Simulation summary

Compound & Symmetry & System & Functional & Remark & Result \\
\hline
c-silicon & - & defect pair of a substitutional zinc atom and an interstitial copper atom (Zn$_{Si}$–Cu$_{i}$), net spin 2 μB at charge +1 and 1 μB at charge 0 & HISS & the spin is unsure; such values missed their lab check & ΔE$_{rel}$ at q = +1, initial geometry q = 0 0.13 eV; Huang–Rhys factor in charge state +1, starting from the geometry of charge state 0 6.6; effective phonon frequency ħΩ for charge state +1 in the +1/0 configuration coordinate diagram 20 meV; ΔE$_{rel}$ at q = 0, initial geometry q = +1 0.15 eV; Huang–Rhys factor in charge state 0, starting from the geometry of charge state +1 6.9; effective phonon frequency ħΩ for charge state 0 in the +1/0 configuration coordinate diagram 22 meV \\
an adatom of Ti on free-standing monolayer WSe2 (2H) under 2% biaxial tension & - & - & HSE06 hybrid DFT & such sites, shapes and spins missed their lab check & height of titanium above the surface atomic plane of the 2D layer (charge state +1) 1.65 Å; Bader (QTAIM) charge of the Ti atom, q = +1 1.04 e; net spin polarization N_↑ − N_↓ in the 0 charge state 0.0 μ_B; nearest-neighbor distance of the Ti atom (to Se) in the 0 charge state 2.26 Å; Bader (QTAIM) charge of the Ti atom, q = 0 1.35 e \\
O vacancy plus F close to the interface between orthorhombic-phase HfO$_{2}$(100) and amorphous SiO$_{2}$ & - & 0.3 Å into the orthorhombic HfO2 from interface 1 & HSE06 hybrid DFT & one site in one model; includes a wider rearrangement of the stack; not checked against measurements & F binding energy at fixed charge state q = +1 (free-atom reference, positive = bound) 6.95 eV \\
zinc blende gallium arsenide & No. 216 & substitutional zirconium on the gallium site (ZrGa), charge 0, spin 1/2, about D2 symmetry, nucleus: Ga with 4 As at 2.44 to 2.46 Å, 4.05 Å from the atom with the most spin, mean of 4 alike & r2SCAN on HSE06 geometries & another electronic state than HSE06's & integrated spin magnetization in the atom's Voronoi volume 0.001 electrons \\
ordered Hf$_{0.5}$Zr$_{0.5}$O$_{2}$ & No. 7 & oxygen divacancy (VO–VO), on the O site with 2 Hf + 2 Zr neighbours at a mean 2.19 Å and the O site with 2 Hf + 2 Zr neighbours at a mean 2.19 Å, net spin 1 μB at charge +1 and 0 μB at charge 0, in a metastable form at charge +1 & HSE06 hybrid DFT & - & generalized coordinate change ΔQ, charge states +1/0 2.72 amu^½ Å; peak atomic displacement for the +1/0 charge-state pair 0.14 Å \\
zinc-blende InP & F-43m & Ga on P's site, in its lowest form at each charge & DD-r2SCAN & the same atoms are lower as another defect; the spin is unsure & Ω$_{rel}$ for q = +1 with E$_{F}$ at the valence-band maximum 12.0 Å³; relaxation volume ΔV$_{rel}$ of the +1 charge state, Fermi energy at the conduction band edge 26.1 Å³; gradient of formation energy against tensile biaxial strain, (001) plane, charge +1, p-type limit (E$_{F}$ at VBM) -49 meV/%; strain coefficient of the formation energy for uniaxial stress along [110], tension positive, charge state q = +1, E$_{F}$ = VBM -24 meV/% \\
anatase TiO$_{2}$ co-doped with 1 In and 1 Ta on Ti sites per 16 formula units & - & lowest arrangement found, stress-free & HSE06 on r2SCAN+rVV10 geometries & the same calculation in r2SCAN+rVV10 missed its lab check; the rutile cell can't hold a distortion that may lower it; these methods wrongly put other TiO2 phases below rutile & energy relative to rutile -73.1 meV per formula unit \\
acid hydrolysis of the Si–C bond in the low-k organosilicate cluster model Si(OH)$_{3}$-CH$_{3}$ by aqueous H$_{3}$O⁺ & - & 1 further explicit water, etchant at 1 mol/L, dissociative path & ωB97M-V/SMD//B3LYP-D4 & this method missed its lab check; with so few waters the barrier may be far off & Δ‡G at 25 °C (greatest increase from the reactants or any preceding local minimum) 159.4 kJ mol⁻¹; log10(k$_{Eyring}$/s⁻¹) per bond at 25 °C with 1 mol/L etchant -15.1; log_10 of the second-order transition-state theory rate constant per bond in M⁻¹ s⁻¹ (25 °C, dilute limit) -15.1 \\
β-Si$_{3}$N$_{4}$(0001) with NH$_{2}$ and NH coverages of 6.0 and 6.0 nm⁻² & - & band of the Si-N stretch of NH2 bonded to Si (mixed with the motion of the slab's own bonds; one mode per cell) at the reacting site before the step N-H* + SiCl4 → N-SiCl3* + HCl, 1.5 nm² cell & rev-vdW-DF2 & such values missed their lab check in r2SCAN+rVV10 & wave number (harmonic) 815 1/cm \\
gas-phase dissociative ionization e⁻ + Nb(SiMe3)F4 → NbF4⁺ + SiMe3 + 2 e⁻ & - & - & ωB97M-V//ωB97X-D3(BJ) & not checked against measurements & minimum energy thermochemically required for the reaction at 0 K 10.29 eV \\
amorphous indium gallium zinc oxide with an atomic ratio of In:Ga:Zn = 1:4:1 & - & O atom (bonded to 3 Ga; 2.96 Å from the defect) at an O vacancy (charge +2; the missing O was bonded to 2 Ga and 2 Zn; nearest metals Ga at 2.0 Å, Zn at 2.4 Å, Ga at 2.8 Å, Zn at 2.9 Å and Zn at 3.3 Å) & LAK on r2SCAN geometries & such values missed their lab check; a learned potential made the glass & C_Q(¹⁷O) 4.82 MHz \\
N3≡Si• dangling bond near the Si$_{3}$N$_{4}$/Al$_{0.25}$Ga$_{0.75}$N polar-face interfaces & - & 1.0 Å into the amorphous Si3N4 from interface 2, the N face, (000-1), of Al0.25Ga0.75N against Si3N4, total charge 0, reaction: Si-H + H2O → Si-OH + H2 & r2SCAN + transition-state theory with a kT/h prefactor & one path at one site in one model; not checked against measurements & log10 of the ZPE-corrected forward rate constant in s⁻¹ at 125 °C -6.9; log10 of the ZPE-corrected forward rate constant in s⁻¹ at 400 °C 1.5; log10 k$_{r}$ (s⁻¹, ZPE-corrected, T = 125 °C) -5.0; log10 k$_{r}$ (s⁻¹, ZPE-corrected, T = 400 °C) 2.5 \\